DFT results

a free-standing (100) film of 8 cation layers cut from tetragonal (P42/nmc) ZrO2, indexed on a 3.6 × 3.6 × 5.2 Å cell, with 3 H2O taken up on each face per 37 Å² cell
functional: one-shot HSE06 on r2SCAN+rVV10 orbitals and geometries
remark: not checked against measurements
excess energy over the bulk monoclinic (P21/c) polymorph and free H2O molecules at 0 K: 58.5 meV per cation
energy of the parent bulk crystal relative to the bulk monoclinic (P21/c) phase: 96.6 meV per cation